Crystal	Symmetry	Case	Functional	Remark	Result
gaseous PdI	-	name: palladium monoiodide	ωB97M-V//ωB97X-D3(BJ)	-	I 5p character of the vertically ionized orbital 92 %; Pd 4d character of the vertically ionized orbital 8 %; r_rms (ionized orbital, vertical ionization) 1.6 Å
GaN (gallium nitride)	-	vanadium on the Ga site	HSE	this method missed its lab check on levels	spectral width of the emission at room temperature (h⁺ capture, initial q = 0) 0.56 eV
amorphous SiO2 with 4.1 OH/nm²	-	reaction O-H* + MoF6 → O-MoF5* + HF at a full inhibitor layer of trimethoxy(propyl)silane (bound by Si(nPr)(OMe)3 + H* → SiC5H13O2* + CH4O; 2.8 per nm²), less one molecule per cell,, 1.45 nm² cell, gas at 10 Pa	transition-state theory on r²SCAN+rVV10	not checked against measurements; one patch of a glass that a learned potential made; the slab has a lower form; with estimated vibrations	Arrhenius activation energy E_a with the adsorbed state as initial state, T = 400 °C 0.83 eV; log10(ν / s⁻¹) of the reaction out of the adsorbed state at 400 °C 11.1; log10 of the first-order rate constant for reaction of the adsorbed species, in s⁻¹, at 400 °C 4.9; log10 of the back-reaction rate constant in s⁻¹ at 400 °C 9.4; log10 of the reactive uptake coefficient at 400 °C -7.2
alpha-AlF3	-	N on the F site	r²SCAN	this charge state isn't settled	nitrogen Bader net charge at a total defect charge of +3 0.67 e; nitrogen Bader net charge at a total defect charge of +1 -0.12 e; nitrogen Bader net charge at a total defect charge of 0 -0.85 e; nitrogen Bader net charge at a total defect charge of -1 -1.60 e; nitrogen Bader net charge at a total defect charge of -2 -2.30 e
amorphous 1:3:2 indium-gallium-zinc oxide	-	Zn atom (bonded to 4 O at 1.90 to 2.04 Å), defect-free, quenched sample 5	r²SCAN	such values missed their lab check; a learned potential made the glass; the sign means little, as η is near 1	electric quadrupole interaction constant C_Q(⁶⁷Zn) 20.6 MHz; electric field gradient asymmetry parameter 0.97
gaseous PCl3	-	name: phosphorus trichloride	B2GP-PLYP-D3(BJ)//ωB97X-D3(BJ)	-	first vertical ionization energy 10.36 eV
gas-phase dissociation SnMe3(NMe2)⁺ → SnMe2(NMe2) + CH3⁺	-	-	ωB97M-V//ωB97X-D3(BJ)	not checked against measurements	dissociation energy at 0 K 5.58 eV
a layer of atomic H on the stepped Ir(211) surface	-	9.6 H atoms/nm²	BEEF-vdW on rescaled rev-vdW-DF2 geometries	the same calculation in rev-vdW-DF2 missed its lab check on pure metals	mean adsorption energy per H atom (H taken from gaseous ½ H2, negative if exothermic) -0.45 eV
the (311) twin boundary in rutile TiO2	-	-	HSE	from thin grains and few k-points, so it can be tenths of an eV off; the two grains' band edges are offset, which narrows the gap; may depend on the cell's size	calculated forbidden gap 3.58 eV; highest occupied level relative to the bulk VBM -0.14 eV; energy of the lowest empty state relative to the bulk conduction-band edge 0.09 eV
gaseous BH(OEt)	-	name: ethoxohydridoboron	ωB97M-V//ωB97X-D3(BJ)	-	B 2p character of the excess-electron orbital in the relaxed anion 53 %; B 2s character of the excess-electron orbital in the relaxed anion 26 %; H 1s character of the excess-electron orbital in the relaxed anion 5 %; O 2p character of the excess-electron orbital in the relaxed anion 4 %; excess-electron orbital weight outside the occupied free-atom shells (relaxed anion) 10 %; excess-electron orbital RMS radius (optimised anion) 1.9 Å
4H-SiC	P63mc	Co on the Si site, 4H polytype, charge -1, spin 2, on the hexagonal site of Si, about Cs symmetry, nucleus: Co with 4 C at 1.98 to 2.00 Å, part of the defect and with the most spin	PBEsol on HSE06 geometries	transition-metal guests' couplings missed their lab check; the ground state is unsure; not a gapped ground state in this method; the orbital term is left out, and may be large	isotropic HFC a_iso for cobalt-59 -58.9 MHz; axial part (A_∥ − A_iso)/2 of the ⁵⁹Co hyperfine coupling 10.5 MHz
clean Mo(110)	-	reaction [C4H9S]* + GaMe3 → Me* + [C4H9S]GaMe2 (GaMe3 = trimethylgallium) at a full inhibitor layer of butanethiol (bound by BuSH → C4H9S* + ½ H2; 5.9 per nm²), less one molecule per cell,, 1.54 nm² cell	optB88-vdW//r²SCAN+rVV10	not checked against measurements	energy of the separated products relative to the separated reactants 1.32 eV
amorphous 2:1:2 indium-gallium-zinc oxide	-	O atom (bonded to 2 In and 2 Zn; to 2 In and 1 Zn without the defect; 2.98 Å from the defect) at an O vacancy holding one H (charge -1; as H on metal; the missing O was bonded to 1 In, 1 Ga and 2 Zn; nearest metals Ga at 1.5 Å, In at 1.9 Å, Zn at 2.2 Å, In at 3.0 Å and In at 3.6 Å)	LAK on r²SCAN geometries	such values missed their lab check; a learned potential made the glass; metals trap two of the electrons, and in HSE06 such forms are almost never as stable as charge +1	¹⁷O quadrupole coupling C_Q (eQV_zz/h) -2.28 MHz
gas-phase dissociative ionization e⁻ + Mo(NtBu)Br → Mo(NtBu) + Br⁺ + 2 e⁻	-	-	r²SCAN-D4//ωB97X-D3(BJ)	not checked against measurements; a ground state's spin is unsure	thermodynamic energy threshold E_thr at 0 K 16.68 eV
gas-phase dissociative electron attachment e⁻ + Ga(OEt) → Ga + OEt⁻	-	-	ωB97M-V//ωB97X-D3(BJ)	not checked against measurements	thermodynamic energy threshold E_thr at 0 K 2.44 eV
TaReSi (tantalum rhenium silicide)	P-62m	r2SCAN structure	r²SCAN + Boltzmann transport with a constant mean free path	this method missed its lab check; the mean Hall coefficient's sign depends on the scattering that is assumed; may not be converged; the bands' parts of the mean Hall coefficient nearly cancel, so unequal scattering could change even its sign	ordinary Hall effect (OHE) coefficient in a weak a-axis magnetic field at 295 K (negative for electrons) 0.962 ×10⁻¹⁰ m³/C; ordinary weak-field Hall coefficient at 295 K with the field along the c axis (negative for electron-like carriers) 0.053 ×10⁻¹⁰ m³/C; ordinary R_H at 295 K (low-field limit, directional average, negative if electron-like) 0.659 ×10⁻¹⁰ m³/C
a-Zr2Al2O7	-	reaction Al-O + NH3 → Al-NH2 + H-O of one molecule with one Al-O bond, at one 1.78 Å bond picked as typical, with the attacked Al bonded to 5 O, and the leaving O to 2 Al and 1 Zr at angles of 95° and 136° to the bond	r²SCAN on r²SCAN+rVV10 geometries	barely checked against measurements; a learned potential made the glass; other bonds change too; probably about 0.2 eV too low, to judge by coupled cluster on molecules; the search is unsure in glasses with a metal; the attacked bond doesn't fully break; includes a lasting rearrangement of the glass	transition-state energy relative to the gas-phase molecule and pristine glass 2.93 eV
amorphous InGaZnO4 with a low mass density of 5.24 g cm⁻³	-	In atom (neighbours O at 2.05, 2.17, 2.18, 2.20, 2.32 and 2.60 Å; nearest metal Zn at 3.13 Å; 4.5 Å from the defect) at an O vacancy (charge +1; the missing O was bonded to 2 Ga and 1 Zn; nearest metals Ga at 1.8 Å, Ga at 1.8 Å, Zn at 2.2 Å, Ga at 3.2 Å and In at 3.4 Å)	r²SCAN	not checked against measurements; a learned potential made the glass; this method's Ga and In couplings were 30 to 70% too small in two measured radicals; the isotropic part lacks core polarization; this form is never the stable one in HSE06	isotropic ¹¹⁵In HFCC 97.0 MHz; smallest-magnitude principal value of the ¹¹⁵In hyperfine tensor 94.0 MHz; principal hyperfine parameter A_ii of ¹¹⁵In (second largest in magnitude) 94.0 MHz; A_max(¹¹⁵In) (hyperfine principal value of largest magnitude) 101 MHz
OH-terminated α-Al2O3(0001) with a bridging OH density of 15.3 nm⁻²	-	ordered monolayer of the aminosilane C22H49NSi (O-H* + R-SiMe2(NMe2) → O-SiMe2R* + HNMe2, R = octadecyl), 2.56 molecules per nm², 2 per cell	rev-vdW-DF2	not checked against measurements	reaction energy per molecule relative to the uncoated surface and gas-phase molecules (negative = favorable) -1.60 eV; reaction energy per unit area relative to the uncoated surface and gas-phase molecules (negative = favorable) -4.1 eV/nm²
ZnO (zinc oxide)	-	Mg in an interstitial position	HSE06 + a hydrogenic model with r²SCAN's band mass	a lower state may be missing; the host's gap may be too narrow; this method missed its lab check	(+2/+1) charge transition level above the VBM 2.41 eV; (+2/+1) charge transition level below the CBM 0.13 eV; (+1/0) charge transition level above the VBM 2.51 eV; (+1/0) charge transition level below the CBM 0.03 eV
gaseous Ru(allyl)(CO)2⁻	-	anion of: (allyl)dicarbonylruthenium	ωB97M-V//ωB97X-D3(BJ)	-	lowest-energy spin multiplicity 1
InAs (indium arsenide)	F-43m	negative Frank partial dislocation, Burgers vector 1/3⟨111⟩, line along ⟨110⟩, fault plane (111), lowest core structure found, dipole array with cores 16 Å apart	r²SCAN	not checked against measurements; the cell has little or no gap, so it may not be converged	lower end of the bond-angle range at the As core 69 degrees; widest bond angle at the arsenic core 147 degrees
gas-phase reaction ZrCp(OtBu)3 → ZrCp(OH)(OtBu)2 + Me2C=CH2	-	-	transition-state theory on r²SCAN-D4//PBE0-D3(BJ)	not checked against measurements	log10 k∞ (s⁻¹) at 200 °C -12.2; log10 k∞ (s⁻¹) at 300 °C -7.8; log10 k∞ (s⁻¹) at 400 °C -4.7
beta-Si3N4	P63/m	Ge on N's site, charge 0, spin 1/2, on the N site with 3 Si at a mean 1.73 Å, about C3h symmetry, nucleus: Si with 4 N at 1.74 to 1.76 Å, 3.37 Å from the atom with the most spin, mean of 6 alike	PBEsol on HSE06 geometries	this charge is never the stable one; the isotropic part lacks core polarization	²⁹Si Fermi contact term 2.50 MHz; axial component b of the ²⁹Si hyperfine tensor (A∥ = a + 2b) -0.29 MHz